| formula | system | functional | remark | quadrupole coupling C_Q of ¹¹⁵In [MHz] | field-gradient asymmetry η |
|---|---|---|---|---|---|
| amorphous InGaZnO4 of low density (4.75 g/cm³) | In atom (neighbours O at 2.00, 2.04, 2.06 and 2.32 Å; nearest metal Zn at 2.96 Å; 2.68 Å from the defect) at an O vacancy (charge +2; the missing O was bonded to 2 In and 1 Zn; nearest metals In at 2.5 Å, Zn at 2.6 Å, In at 2.7 Å, Ga at 3.3 Å and Ga at 3.6 Å) | r²SCAN | such values missed their lab check, which had only other elements; a learned potential made the glass; the structure isn't a minimum in HSE06; includes a lasting rearrangement of the glass | 467 | 0.67 |